Calculated properties

1L-WSi2N4 in contact with Y(10-10) by r2SCAN+rVV10 → unrelaxed work of adhesion 0.410 J/m2, interface distance d 2.61 Å, contact work function 3.44 eV, sheet-induced vacuum level shift -0.565 eV
1L-antimonene in contact with TiS2 by r2SCAN+rVV10 → unrelaxed work of adhesion 0.270 J/m2, interface distance d 3.32 Å, contact work function 5.94 eV, sheet-induced vacuum level shift -0.836 eV